Simulation summary

Q: What does PBEsol give for I at the Te position (site 1 of 2) in trigonal ordered Cd₀.₁₂₅Zn₀.₈₇₅S₀.₇₅Te₀.₂₅ (No. 156) (25% I) (remark: doubtful)?
A: The net spin magnetic moment per cell is 0.087 μB and the maximum site-projected spin moment is 0.020 μB.

Q: What does PBEsol give for Bi substituting for Ti in MgTiTa2O8 (C2) (1 in 4)?
A: The net spin magnetic moment per cell is 1 μB and the maximum site-projected spin moment is 0.150 μB.

Q: What does PBEsol give for Bi at the Te position (next to 2 Cd and 2 Mg) in tetragonal ordered Mg₀.₇₅Cd₀.₂₅Te (No. 115) (1 in 16) (remark: doubtful)?
A: The net spin magnetic moment per cell is 0.333 μB and the maximum site-projected spin moment is 0.101 μB.

Q: What does DSH give for Ni at the Al position in AlSb (aluminum antimonide) (1 in 27) (remark: doubtful: the k-mesh, or the interpolation on it, may be too coarse)?
A: The net spin magnetic moment per cell is 3 μB and the maximum site-projected spin moment is 1.705 μB.

Q: What does PBEsol give for Al at the Zn position (site 4 of 4) in trigonal Mg₂Zn₄SSe₅ (No. 156) (25% Al) (remark: doubtful)?
A: The net spin magnetic moment per cell is 0.123 μB and the maximum site-projected spin moment is 0.032 μB.

Task: estimate the r²SCAN result for P at the O position (site 3 of 3) in monoclinic SrTeO₃ (strontium tellurite) (No. 14) (1 in 24).
Answer: net spin magnetic moment per cell 1 μB and maximum site-projected spin moment 0.370 μB

Task: estimate the AM05+U result for Ge at the O position (site 2 of 5) in β-magnesium molybdate (1 in 32).
Answer: net spin magnetic moment per cell 2 μB and maximum site-projected spin moment 0.868 μB

Task: estimate the PBEsol result for a neutral Ge vacancy (4-fold site) in SnGe3Si2N8 (C2/m) (28-atom cell) (remark: doubtful: the cell isn't fully relaxed).
Answer: net spin magnetic moment per cell 0.039 μB and maximum site-projected spin moment 0.395 μB

Task: estimate the PBEsol result for Na at the Ge position in monoclinic Ge₂N₂O (No. 8) (1 in 12) (remark: doubtful: it relaxed to a cell whose proportions differ from the given one's by over 8%).
Answer: net spin magnetic moment per cell 3 μB and maximum site-projected spin moment 0.634 μB

Q: What does PBEsol give for Si at the B position (site 3 of 5) in trigonal AlB₅N₆ (No. 156) (20% Si) (remark: doubtful)?
A: The net spin magnetic moment per cell is 0.091 μB and the maximum site-projected spin moment is 0.013 μB.

Task: estimate the r²SCAN result for Mn at the Zn position in rhombohedral InGaZnO₄ (IGZO) (No. 160) (1 in 4).
Answer: net spin magnetic moment per cell 5 μB and maximum site-projected spin moment 4.201 μB

Q: What does r2SCAN+D3(BJ)-ATM give for Cd substituting for Ga in AgGaO2 (Pna21) (1 in 8)?
A: The net spin magnetic moment per cell is 1 μB and the maximum site-projected spin moment is 0.138 μB.